film of hexagonal BN(0001) on SrMg2Bi2(0001), lattice match 2 / r²SCAN+rVV10 / work per unit area to separate the interface into two free surfaces 0.358 J/m2 / minimum atom–atom distance between film and substrate 2.74 angstrom / interface dipole Δ -1.11 eV